Compound  Symmetry  System  Functional  Remark  Result
rutile SnO2  P4_2/mnm  interstitial O, charge 0  r2SCAN  such values missed their lab check, which had only other elements  initial-state Sn 3d BE shift vs. pristine bulk (one atom, 2.0 Å from defect center) 0.04 eV; initial-state Sn 3d BE shift vs. pristine bulk (one atom, 2.2 Å from defect center) 0.19 eV; initial-state Sn 3d BE shift vs. pristine bulk (one atom, 2.7 Å from defect center) 0.05 eV; initial-state Sn 3d BE shift vs. pristine bulk (one atom, 3.1 Å from defect center) 0.06 eV; initial-state Sn 3d BE shift vs. pristine bulk (one atom, 3.4 Å from defect center) 0.03 eV
α-SnO  P4/nmm  interstitial H next to interstitial H, charge +2  r2SCAN  such values missed their lab check, which had only other elements  initial-state Sn 3d BE shift vs. pristine bulk (one atom, 2.0 Å from defect center) 0.41 eV; initial-state Sn 3d BE shift vs. pristine bulk (one atom, 2.1 Å from defect center) 0.41 eV; initial-state Sn 3d BE shift vs. pristine bulk (one atom, 2.8 Å from defect center) 0.35 eV; initial-state Sn 3d BE shift vs. pristine bulk (one atom, 3.0 Å from defect center) 0.60 eV; initial-state Sn 3d BE shift vs. pristine bulk (one atom, 4.0 Å from defect center) 0.24 eV; initial-state Sn 3d BE shift vs. pristine bulk (one atom, 4.4 Å from defect center) 0.23 eV